Computed values

* AlH2(iPr-amd) adsorbed on Al/Co-terminated CoAl(110), iPr-amd: N,N'-diisopropylacetamidinate: rev-vdW-DF2 longest C-N bond length in the adsorbate 1.46 Å, Al–H bond length in the adsorbate 1.94 Å